Calculated properties

We ran rev-vdW-DF2 on the band of the antisymmetric C-H stretch of CH3 bonded to N (mixed with the symmetric C-H stretch of CH3 bonded to C; 2 modes per cell) at the reacting site before the step O-Hf(NEtMe)(OH)2* + H2O → O-Hf(OH)3* + HNEtMe (earlier: Hf(NEtMe)4 binds at O-H and loses NEtMe as HNEtMe, then H2O replaces the grafted group's NEtMe with OH, releasing HNEtMe (twice)) on hydroxylated α-cristobalite SiO2(101) (single silanols, 4.9 OH/nm²) (in-plane cell area of 1.6 nm²) and found that its mean bond length ⟨r⟩ of the stretching bonds is 1.106 Å.